Calculated properties

## α-quartz SiO2(10-10) with 7.6 vicinal silanols per nm², etch step (*O)3SiF + HF(g) → (*O)2SiF2 + *OH (HF breaking the Si-O back bond), computational cell spanning 1.31 nm² in the surface plane
HSE06-D3(BJ)//r²SCAN+rVV10 with a CCSD(T) cluster correction results
remark: not checked against measurements
adsorption energy ΔE_ads of the unreacted species (more negative = more strongly bound): -0.64 eV
product energy relative to the separated reactants: -0.30 eV

## In-O bond-breaking reaction in wet etching of In silicate (cluster model [In(OH)3-OSi(OH)3]⁻) by aqueous HF, 3 extra explicit H2O, [etchant] = 1 M, incoming ligand coordinates to the metal first
PBE0-D3(BJ)/SMD//B3LYP-D4 results
remark: this method missed its lab check; the metal has fewer neighbors than in many solids, so may react far more easily than its film; the metal may hold too few waters; ωB97M-V's barriers on metals are below measured ones; forms with a further bridge, which can be much lower, were left out
overall free-energy barrier ΔG‡ (25 °C, largest climb from the reactants or any earlier minimum): 27.3 kJ/mol
log10 of the Eyring rate constant per bond (s⁻¹) at 25 °C and 1 M etchant: 8.0